DFT results

Calculations on AlSc$_{2}$N$_{3}$ (100) (Cmc2$_{1}$) (5.3 Å film) with DFT-PBEsol yield an average nearest-neighbor distance of 1.966 Å, a slab thickness between the outermost nuclei of 3.392 Å and a minimum interatomic distance of 1.917 Å. Calculations on Ta$_{2}$HfC$_{3}$ (10$\bar{1}$0) (P$\bar{3}$m1) (5.5 Å film) with DFT-PBEsol yield an average nearest-neighbor distance of 2.035 Å, a slab thickness between the outermost nuclei of 4.312 Å and a minimum interatomic distance of 1.980 Å. Calculations on the (11-20) surface of Al5P4As (R3m) (5.9 Å film) with DFT-PBE yield an average nearest-neighbor distance of 2.364 Å, a slab thickness between the outermost nuclei of 4.556 Å and a minimum interatomic distance of 2.332 Å. With DFT-PBE, we obtain for Sn$_{2}$CGe (11$\bar{2}$0) (P3m1) (7.9 Å film) an average nearest-neighbor distance of 2.294 Å, a slab thickness between the outermost nuclei of 7.483 Å and a minimum interatomic distance of 2.111 Å. With DFT (r2SCAN), we obtain for zinc-blende HgSe (110) (F$\bar{4}$3m) (4.3 Å film) an average nearest-neighbor distance of 2.591 Å, a slab thickness between the outermost nuclei of 2.622 Å and a minimum interatomic distance of 2.591 Å. With DFT-PBE, we obtain for body-centered tetragonal In (001) (18.3 Å film) an average nearest-neighbor distance of 3.363 Å, a slab thickness between the outermost nuclei of 16.22 Å and a minimum interatomic distance of 3.355 Å. With DFT-PBEsol, we obtain for TiGeSi (010) (C2/c) (8.4 Å film) an average nearest-neighbor distance of 2.540 Å, a slab thickness between the outermost nuclei of 7.386 Å and a minimum interatomic distance of 2.521 Å. Calculations on a (11$\bar{2}$0)-oriented surface of pilsenite (Bi$_{4}$Te$_{3}$) (R$\bar{3}$m) (6.7 Å film) with DFT-PBE yield an average nearest-neighbor distance of 3.048 Å, a slab thickness between the outermost nuclei of 4.530 Å and a minimum interatomic distance of 3.004 Å. With DFT-PBE, we obtain for rutile CrO$_{2}$ (001) (4.4 Å film) an average nearest-neighbor distance of 1.693 Å, a slab thickness between the outermost nuclei of 3.708 Å and a minimum interatomic distance of 1.638 Å. With PBE+D3(BJ), we obtain for a two-dimensional structure of ordered Mg$_{0.5}$Zn$_{0.5}$Cl$_{2}$ (C2/m) (1 layer) an average nearest-neighbor distance of 2.481 Å, a thickness between the outermost atoms of 2.781 Å, a cell length a of 3.585 Å and a b-axis length of 12.40 Å. With DFT-PBE, we obtain for Cd$_{2}$CaAs$_{2}$ (11$\bar{2}$0) (P$\bar{3}$m1) (6.7 Å film) an average nearest-neighbor distance of 2.769 Å, a slab thickness between the outermost nuclei of 4.861 Å and a minimum interatomic distance of 2.715 Å. With PBE+D3(BJ), we obtain for a two-dimensional structure of 1T-VTe$_{2}$ (3 layers) an average nearest-neighbor distance of 2.674 Å, a thickness between the outermost atoms of 16.36 Å and an average spacing between neighboring layers of 6.441 Å. With r2SCAN+D3(BJ), we obtain for a two-dimensional structure of alpha-PtO$_{2}$ (P$\bar{3}$m1) (2 layers) an average nearest-neighbor distance of 2.034 Å, a thickness between the outermost atoms of 6.022 Å and an average spacing between neighboring layers of 4.138 Å. Calculations on a sheet of SnGeSb4Te4Se4 with DFT-PBEsol yield an average nearest-neighbor distance of 2.848 Å, a thickness between the outermost atoms of 10.96 Å, a cell length a of 4.127 Å, a b-axis length of 7.146 Å, an average distance between Te and its 3 nearest neighbours of 2.959 Å and an average distance between Se and its 3 nearest neighbours of 2.861 Å. Calculations on ordered GeS$_{0.75}$Se$_{1.25}$ (100) (C2) (5.1 Å film) with DFT-PBE yield an average nearest-neighbor distance of 2.323 Å, a slab thickness between the outermost nuclei of 3.946 Å and a minimum interatomic distance of 2.236 Å. Calculations on rock-salt YN (110) (3.5 Å film) with DFT-PBE yield an average nearest-neighbor distance of 2.160 Å, a slab thickness between the outermost nuclei of 1.437 Å and a minimum interatomic distance of 2.160 Å. Calculations on ZnCdMgO$_{3}$ (11$\bar{2}$0) (P3m1) (6.7 Å film) with DFT-PBE yield an average nearest-neighbor distance of 1.964 Å, a slab thickness between the outermost nuclei of 5.531 Å and a minimum interatomic distance of 1.887 Å. Calculations on the (001) surface of rock-salt SnTe (Fm-3m) (12.6 Å film) with DFT-PBEsol yield an average nearest-neighbor distance of 2.960 Å, a slab thickness between the outermost nuclei of 9.481 Å and a minimum interatomic distance of 2.944 Å. With DFT-PBEsol, we obtain for ordered CoGe$_{0.5}$Si$_{0.5}$ (001) (P2$_{1}$) (4.5 Å film) an average nearest-neighbor distance of 2.272 Å, a slab thickness between the outermost nuclei of 3.682 Å and a minimum interatomic distance of 2.204 Å. Calculations on MgGeAs$_{2}$ (010) (Pna2$_{1}$) (12.6 Å film) with DFT-PBEsol yield an average nearest-neighbor distance of 2.448 Å, a slab thickness between the outermost nuclei of 11.37 Å and a minimum interatomic distance of 2.305 Å. With DFT-PBEsol, we obtain for WC-type MoN (11$\bar{2}$0) (P$\bar{6}$m2) (7.1 Å film) an average nearest-neighbor distance of 2.104 Å, a slab thickness between the outermost nuclei of 5.562 Å and a minimum interatomic distance of 2.056 Å. Calculations on β-CuCl (11$\bar{2}$0) (7.5 Å film) with DFT-PBEsol yield an average nearest-neighbor distance of 2.235 Å, a slab thickness between the outermost nuclei of 5.538 Å and a minimum interatomic distance of 2.223 Å. Calculations on the (001) surface of Nb2W (Fmmm) (13.7 Å film) with DFT-PBEsol yield an average nearest-neighbor distance of 2.740 Å, a slab thickness between the outermost nuclei of 11.30 Å and a minimum interatomic distance of 2.722 Å. With DFT-PBEsol, we obtain for a (110) film of TiNbRu2 (about 9 Å thick, with Ir for the outermost Ru) an average nearest-neighbor distance of 2.614 Å, a thickness between the outermost atoms of 6.780 Å and a nearest-neighbor distance between a substituted site and the rest of the film of 2.543 Å.